Computed values

compound & space group & case & method & remark & specific surface energy [J m⁻²] \\
\hline
Ta4Rh & I4/m & (1 1 0) face, 15.1-Å-thick slab & DFT (LDA) & doubtful: it includes the strain energy of another functional's geometry & 3.67 \\
V4InAlC2 & P-6m2 & (11-20) face, 7.3-Å-thick slab & DFT-PBEsol & - & 2.82 \\
Ba6Pd2Zn & P-31m & (11-20) surface, 15.7 Å film & DFT-HSE06 & doubtful: it includes the strain energy of another functional's geometry & 0.43 \\
RuIr3 & R-3m & (11-20) surface, 8.1 Å film & DFT-r2SCAN & - & 3.12 \\
ZnSnO3 & Pnc2 & (010) surface, 7.8 Å film & DFT-PBEsol & - & 1.17 \\
Y5PdAl4 & P4/mmm & (1 1 0) face, 10.0-Å-thick slab & PET-MAD-S 1.6 (machine-learned potential) & - & 1.18 \\
Ir2Al8Ge & C2/m & (0 1 0) face, 21.4-Å-thick slab & r2SCAN+SOC & doubtful: it includes the strain energy of another functional's geometry & 1.33 \\
TiNb2Mo & Fm-3m & (110) surface, 6.8 Å film & PET-OMAD-S (machine-learned potential) & - & 2.24 \\
La3Ni4Si2 & C2/m & (0 1 0) face, 4.0-Å-thick slab & SevenNet-0 (machine-learned potential) & - & 0.96 \\
MgAgCl3 & R-3 & (11-20) face, 9.7-Å-thick slab & HISS & doubtful: it includes the strain energy of another functional's geometry & 0.21 \\
YScIn2N4 & P21/m & (0 1 0) face, 6.6-Å-thick slab & r2SCAN+SOC & doubtful: it includes the strain energy of another functional's geometry & 2.04 \\
MgPb3S2Se2 & R-3m & (10-10) face, 4.7-Å-thick slab & AM05 & doubtful: it includes the strain energy of another functional's geometry & 0.26 \\
HgZnS2 & R3m & (11-20) face, 4.0-Å-thick slab & mBEEF & doubtful: it includes the strain energy of another functional's geometry & 0.17 \\
lead dioxide & C2/m & (0 0 1) face, 8.4-Å-thick slab & optB86b-vdW & doubtful: it includes the strain energy of another functional's geometry & 0.95 \\
Cs2AgAuCl2Br4 & I4/mmm & (100) surface, 3.8 Å film & DFT-PBEsol & - & 0.16 \\
RuPtO4 & P21/c & (0 1 0) face, 6.7-Å-thick slab & DFT-PBEsol & - & 1.63 \\
TaRu5Si4 & P4/mmm & (110) surface, 8.2 Å film & SOGGA & doubtful: it includes the strain energy of another functional's geometry & 2.54 \\
ZrTa2Al4 & I4/mmm & (1 0 1) face, 12.6-Å-thick slab & r2SCAN+SOC & - & 2.05 \\
GdTlSe2 & R-3m & (11-20) face, 4.1-Å-thick slab & LDA+U+SOC & doubtful: it includes the strain energy of another functional's geometry & 0.57 \\
MgAg3ZnGa & P21/m & (0 0 1) face, 8.9-Å-thick slab & DFT-HSE06 & doubtful: it includes the strain energy of another functional's geometry & 0.64 \\
Au5Al & P-62m & (10-10) face, 17.2-Å-thick slab & DFT-HSE06 & doubtful: it includes the strain energy of another functional's geometry & 0.96 \\
Sc4SnC2Se & P-6m2 & (11-20) surface, 8.5 Å film & DFT-PBEsol & - & 1.60 \\
AgCuAl & P21/m & (100) surface, 8.2 Å film & SOGGA & doubtful: it includes the strain energy of another functional's geometry & 1.43 \\
Nb5V & C2/m & (010) surface, 13.6 Å film & DFT-HSE06 & doubtful: it includes the strain energy of another functional's geometry & 2.11 \\
ZrAgAl & P-6m2 & (11-20) face, 6.7-Å-thick slab & DFT (LDA) & doubtful: it includes the strain energy of another functional's geometry & 1.94 \\
CaZnAs & C2/m & (100) surface, 9.8 Å film & SG4 & doubtful: it includes the strain energy of another functional's geometry & 0.96 \\
RbLiBr2 & P4/nmm & (0 0 1) face, 9.6-Å-thick slab & HISS & doubtful: it includes the strain energy of another functional's geometry & 0.09 \\
BaTlSb & P63mc & (11-20) face, 9.7-Å-thick slab & vdW-DF3-opt2 & doubtful: it includes the strain energy of another functional's geometry & 0.53 \\
lutetium pyrogermanate & C2/m & (1 1 0) face, 16.1-Å-thick slab & DFT-PBEsol & - & 0.99 \\
Ag3ZnIn8 & Pm-3m & (111) surface, 11.3 Å film & PET-OMat-S (machine-learned potential) & - & 0.42 \\
Fe2Pd8Ag & C2/m & (1 0 0) face, 19.8-Å-thick slab & DFT-PBEsol & - & 2.13 \\
Ti2Fe & I4/mmm & (1 1 0) face, 12.5-Å-thick slab & DFT (LDA) & doubtful: it includes the strain energy of another functional's geometry & 2.22 \\